Simulation summary

Q: What does PBEsol give for the (001) surface of NpSb (Fm-3m) (15.3 Å film)?
A: The work function is 4.04 eV.

Q: What does LDA give for a neutral Ni vacancy in TiNi2Si2 (I4/mmm) (25-atom cell, from the pure elements) (remark: doubtful: it includes the strain energy of another functional's geometry)?
A: The defect formation energy is 1.48 eV.

Q: What does SG4 give for a neutral missing nickel atom (site 2 of 3) in hexagonal TaNi7 (P-6m2, No. 187) (Ta-rich limit, 24-atom supercell) (remark: doubtful: it includes the strain energy of another functional's geometry)?
A: The defect formation energy is 1.62 eV.

Q: What does rSCAN give for a neutral missing sulfur atom (next to 4 Cd) in monoclinic MgCd4S2Se3 (Cm, No. 8) (30-atom supercell, elemental reference states) (remark: doubtful: it includes the strain energy of another functional's geometry)?
A: The defect formation energy is 3.07 eV.